Within PBE, Hg2SSe in P3m1 is found to have a computed occupied-unoccupied gap of 0.000 eV and a computed largest energy gap near the Fermi level of 0.207 eV.